Computed values

monoclinic Ge₄SiS₆ in Cc by r2SCAN → refractive indices for light polarised (at θ = 82° from z and φ = 180° from x) 2.623, refractive indices for light polarised (along b) 2.743, refractive indices for light polarised (at θ = 8° from z and φ = 0° from x) 2.811
tetragonal tin oxide (Sn₃O₄) in P4₂/mbc, at 600 K by r2SCAN → median free path (heat carriers) 40 nm, median speed (heat carriers) 2.2 km/s, median lifetime (heat carriers) 15 ps
tetragonal K₅Pr₄Si₄O₁₆F in I-4 by r2SCAN → highest phonon frequency 992 cm-1, highest longitudinal phonon frequency at gamma 988 cm-1, mean phonon frequency 372 cm-1, Debye temperature of the mean phonon frequency 713 K, widest phonon gap 282 cm-1, zero point energy 69.1 meV/atom
tetragonal niobium telluride (Nb₃Te₂) in I4/mmm by r2SCAN+rVV10 (remark: without LO-TO splitting) → top optical phonon 269 cm⁻¹
LaScO3 in R-3c, electrons by HSE06 + spin-orbit coupling → Seebeck coefficient at 300 K (doping 1e+18 per cm³) -499 μV/K, Seebeck coefficient at 300 K (doping 1e+19 per cm³) -304 μV/K, Seebeck coefficient at 300 K (doping 1e+20 per cm³) -137 μV/K, Seebeck coefficient at 300 K (doping 1e+21 per cm³) -68 μV/K
orthorhombic zinc palladium oxide (Zn₂PdO₄) in Imma by HSE06 + spin-orbit coupling → undoped Seebeck coefficient (900 K) -427 μV/K
monoclinic calcium nickel carbide (Ca₄Ni₃C₅) in C2/m by HSE06 + spin-orbit coupling → undoped conductivity over relaxation time (best conducting, 300 K) 80 ×10¹⁸ per Ω m s, undoped conductivity over relaxation time (best conducting, 600 K) 80 ×10¹⁸ per Ω m s, undoped conductivity over relaxation time (best conducting, 900 K) 82 ×10¹⁸ per Ω m s, undoped conductivity over relaxation time (second, 300 K) 39 ×10¹⁸ per Ω m s, undoped conductivity over relaxation time (second, 600 K) 40 ×10¹⁸ per Ω m s, undoped conductivity over relaxation time (second, 900 K) 42 ×10¹⁸ per Ω m s
rhombohedral calcium bismuth palladium oxide (CaBi₂PdO₆) in R3, positive charge carriers (holes) by HSE06 + spin-orbit coupling → Seebeck coefficient at 300 K (doping 1e+18 per cm³) 614 μV/K, Seebeck coefficient at 300 K (doping 1e+19 per cm³) 416 μV/K, Seebeck coefficient at 300 K (doping 1e+20 per cm³) 227 μV/K, Seebeck coefficient at 300 K (doping 1e+21 per cm³) 92 μV/K